Calculated properties

Formula & Symmetry & System & Method & Remark & Result \\
\hline
2H-MoTe2 & P6_3/mmc, hexagonal & molybdenum-site arsenic (As_Mo) & r2SCAN+rVV10 with HSE06 band edges & a charge may not be stable; this method missed its lab check & lowest stable defect charge state -2 e \\
monoclinic HfO2 & - & fluorine-sulfur pair (F_O–S_O), charge +1, on the O site with 3 Hf at 2.04 to 2.14 Å, atom: S with 5 Hf at 2.38 to 3.20 Å, 1 F at 2.65 Å and 7 O at 2.72 to 3.02 Å, part of the defect & PBEsol ΔSCF on r2SCAN geometries & such values missed their lab check, which had only other elements & S 2p binding energy minus that of sulfur substituting for oxygen in charge state 0 0.33 eV \\
reaction Rh(C2H4)2(acac)(g) + 43/4 O2(g) → Rh(s) + 7 CO2(g) + 2 CO(g) + 15/2 H2O(g) & - & acac: acetylacetonate & r2SCAN+rVV10//rev-vdW-DF2 & this method missed its lab check, putting depositions too far uphill & electronic energy of reaction -42.14 eV; ΔG_rxn (200 °C, each gas at 1 bar) -45.15 eV; ΔG_rxn (300 °C, each gas at 1 bar) -45.80 eV; ΔG_rxn (400 °C, each gas at 1 bar) -46.44 eV \\
gas-phase ion-pair dissociation e⁻ + SeBr3 → SeBr2⁺ + Br⁻ + e⁻ & - & - & r2SCAN-D4//ωB97X-D3(BJ) & not checked against measurements & thermochemical threshold at 0 K 6.53 eV \\
zinc-blende CdS & - & tungsten interstitial defect (W_i) & DD-RSH-CAM & - & nearest-neighbour W–S distance, charge state +4 2.31 Å; nearest-neighbour W–S distance, charge state +3 2.38 Å; nearest-neighbour W–S distance, charge state +2 2.30 Å; nearest-neighbour W–S distance, charge state +1 2.35 Å \\
hydroxylated rutile-phase SnO2(110) bearing 4.7 terminal and 4.7 bridging OH groups per nm² & - & reaction O-H* + SiMe3(NMe2) → O-SiMe3* + HNMe2 (first ligand exchange), lateral cell area of 1.29 nm² & r2SCAN+rVV10 & this method missed its lab check on barriers; a barrierless path may exist; a higher saddle may lie on the way; a lower path may exist; sensitive to the slab's thickness; the saddle covers only a later part of the step & activation energy from the start of the reaction path 0.67 eV; relative energy of the transition state (zero = separated reactants) -0.13 eV; reverse barrier height with respect to the products in their adsorbed state 0.80 eV; overall activation energy, largest rise from any state to a later one, with desorption included 0.67 eV \\
amorphous InGaZnO_x (In/Ga/Zn molar ratio 1/3/6) & - & Ga atom (neighbours O at 1.84, 1.86 and 1.90 Å; H at 1.53 Å; nearest metal Zn at 2.99 Å; 1.53 Å from the defect) at an O vacancy holding two H (charge 0; as two H on metals; the missing O was bonded to 1 In, 1 Ga and 1 Zn; nearest metals Ga at 2.2 Å, Zn at 2.2 Å, In at 2.3 Å, Zn at 3.3 Å and Zn at 3.5 Å) & r²SCAN & such values missed their lab check; a learned potential made the glass & ⁷¹Ga quadrupolar coupling constant C_Q -29.3 MHz; quadrupolar asymmetry 0.38 \\
Al impurity at the bcc-Mo Σ13(510)[001] STGB & - & area per solute atom of 0.76 nm² & RPBE & only its sign in r2SCAN was checked against measurements & Δ(2γ_int) per solute atom in the Rice-Wang model, solute at its most stable site on either fracture surface (negative = embrittling) -0.87 eV \\
gaseous SnF(NH2) & - & name: amidofluorotin & binary-encounter-Bethe (BEB) theory on Hartree-Fock orbitals with an ωB97M-V threshold & not checked against measurements & 10 eV total electron ionisation (EI) cross-section 0.0234 Å²; 12 eV total electron ionisation (EI) cross-section 0.481 Å²; 15 eV total electron ionisation (EI) cross-section 1.25 Å²; 20 eV total electron ionisation (EI) cross-section 2.73 Å²; 30 eV total electron ionisation (EI) cross-section 4.90 Å²; 50 eV total electron ionisation (EI) cross-section 6.67 Å² \\
NH2 adsorbed on Ir(211) & - & lateral cell area: 1.09 nm² & optB88-vdW//rev-vdW-DF2 & at best metastable in rev-vdW-DF2 & ΔE_f per adsorbate at 14.6 nm^-2 vs. NH3(g) and H2(g), mean 0.08 eV \\
breaking of the silicon-silicon bond in Si(SiH3)(OH)2-SiH3 (a molecular model of silicon) by the F⁻ ion in water & - & 3 additional explicit H₂O, etchant at 1 mol L⁻¹, associative reaction path & ωB97M-V/C-PCM//B3LYP-D4 & this method missed its lab check & free energy of the product complex with respect to the isolated reactants at 25 °C -92.0 kJ mol⁻¹ \\
gas-phase dissociative electron attachment e⁻ + InMe2Et → InMeEt + CH3⁻ & - & - & ωB97M-V//ωB97X-D3(BJ) & not checked against measurements & thermochemical threshold at 0 K 2.66 eV \\